r²SCAN+rVV10 predicts that the band of the Hf-Cl stretch of Cl bonded to Hf (one mode per cell) at the reacting site before the step (O)2HfCl2* + H2O → (O)2HfCl(OH)* + HCl (earlier: HfCl4 binds at O-H and loses Cl as HCl, then the grafted group loses Cl as HCl to another O-H) on amorphous SiO2 surface model (OH coverage = 4.1 nm⁻²) (cell area 1.5 nm²) (remark: such values missed their lab check in r2SCAN+rVV10; one small patch, and a learned potential made the glass; less sure, as it couples to atoms that were held) has a ν̃_harm of 396 cm⁻¹ and a harmonic band position after H → D exchange of 399 cm⁻¹.
RPBE on r²SCAN geometries predicts that osmium diffusing by the vacancy mechanism in NiSi (#62) (at a Ni lattice site with a paired Ni vacancy, cell axes ordered b < a < c) (remark: not checked against measurements) has a solute–vacancy binding energy (positive = attractive) of 0.12 eV.
r2SCAN predicts that an O atom (bonded to 3 In and 1 Ga; 3.29 Å from the defect) at interstitial H (charge -1; as H on metal; nearest metals Ga at 1.7 Å, Ga at 2.0 Å, In at 3.1 Å, In at 3.1 Å and In at 3.3 Å) in amorphous indium gallium oxide with an atomic In:Ga ratio of 1:1 (remark: such values missed their lab check; a learned potential made the glass; usually not the lowest form at this charge) has a ¹⁷O quadrupolar coupling constant C_Q of 1.62 MHz and a η (EFG) of 0.46.
optB88-vdW//rev-vdW-DF2 predicts that the Ta(CH2)(CH3)2Cl2–H bond-breaking step Ta(CH3)3Cl2* → Ta(CH2)(CH3)2Cl2* + H* on Si-terminated TaSi2(10-12) with 3.9 N(CH3)2 nm⁻² preadsorbed (surface cell area 1.53 nm²) (remark: the same calculation in rev-vdW-DF2 missed its lab check on clean surfaces' barriers; the surface itself rearranges; the layer rearranges into a higher form than its reference, and a lower one may exist; getting through the layer probably has a higher barrier) has a forward activation barrier from the adsorbed reactant of 1.93 eV and a transition-state energy referenced to the vapour-phase reactant of 1.25 eV.
r²SCAN on HSE06 geometries predicts that a silver substitutional on zinc complexed with a magnesium substitutional on zinc in ZnO (charge 0, spin 1/2, about C1 symmetry, nucleus: O with 4 Zn at 1.98 to 2.00 Å, 3.05 Å from the atom with the most spin) (remark: in a test radical the isotropic part was over 25% off the all-electron value) has an isotropic ¹⁷O HFCC of -5.23 MHz and an anisotropic ¹⁷O hyperfine coupling constant b (A∥ = a + 2b) of -2.28 MHz.
PBEsol ΔSCF on r²SCAN+rVV10 geometries predicts that an N atom (in NH2; bonded to 2 H, and to 2 Ni of the surface; one of 2 alike) of the adsorbed product of the step N2H4 → NH2* + NH2* (N2H4 dissociates at its N-N bond) on bare Ni(111) (coverage 1.20 per nm²) (remark: the product may have lower forms) has a N 1s BE (vs. E_F, one-point calibration to experiment) of 397.95 eV.
ωB97M(2) with measured sublimation enthalpies predicts that the reaction MoF5(g) + 5/4 SiHCl3(g) + 5/4 H2(g) → Mo(s) + 5/4 SiF4(g) + 15/4 HCl(g) (remark: the same calculation in ωB97M-V missed its lab check) has a ΔH(298 K) of reaction of -4.12 eV.
r²SCAN on r²SCAN+rVV10 geometries predicts that an N atom (bonded to 2 C and Ga; accepting an H bond from O; one of 3 alike) of intact adsorbed Ga(NMe2)3 on hydroxylated α-Al2O3(0001) (15.3 bridging OH/nm²) (adsorption density 0.73 nm⁻²) has a Q_Bader of N (ground state) of -1.27 e, a Bader charge on core-ionised N, counting the hole's positive charge of -1.19 e, an increase in the adsorbate's Bader electron population with the core hole (an overestimate of the charge transfer) of 0.15 and a CLS_max − CLS_min for N 1s over like atoms (initial state) of 0.37 eV.